alpha-gallium phosphate / WC (remark: doubtful: it includes the strain energy of another functional's geometry) / formation enthalpy: -2.07 eV/atom [expt.: formation enthalpy = -1413 kJ/mol, or -2.441 eV/atom (trigonal)]
GaAl₂Sb₃ (space group Imm2), uniaxially strained by -2% along [010] / PBE / atomic volume: 29.9 Å^3/atom